Pd4SeO3 in I-42m was studied in MACE-MPA-0 (machine-learned potential), where its B_0 equals 115 GPa.
Within PET-OMat-S+D3(BJ) (machine-learned potential), PbTiCl3I3 in #143 is found to have a single-crystal elastic constant C44 of 2.07 GPa and a ν_H of 0.304.
A slab cut parallel to the (10-10) plane of TaN (about 8 Å thick, with hafnium in place of the outermost tantalum) was studied in DFT (PBE), where its workfunction equals 3.76 eV.
Sc substituting for Ti in C54 TiSi2 in Fddd (1 in 12) was studied in DFT (PBEsol), where its substitutional energy equals 0.77 eV.
InGa3Te2Se2 in P3m1 was studied in r2SCAN+D3(BJ), where its unit cell dimension a equals 3.988 Å and its length of lattice vector c equals 16.65 Å.
A (11-20) slab of GaAl2N3 in #164 (7.3 Å thick film) was studied in r2SCAN meta-GGA, where its γ_surf equals 3.02 J/m2.
Within DFT (PBEsol), a (010) slab of HfPtSi2 in #31 (11.4 Å thick film) is found to have a γ_surf of 1.98 J/m2.
A (11-20) slab of Al3PAs2 in #156 (4.0 Å thick film) was studied in PBE+D3, where its valence band maximum below the vacuum level equals 5.62 eV.